Simulation summary

We ran HISS on Si substituting for Ga (SiGa) (next to 7 Ga, 6 Ni and 1 Sc) in orthorhombic ScNi₅Ga₇ in Imm2 (14.3% Si) (remark: doubtful: the average over energy may be far from the value at the Fermi level itself, and can even change the other way) and found that its DOS within ~0.4 eV of E_F is 0.297 states/eV per atom.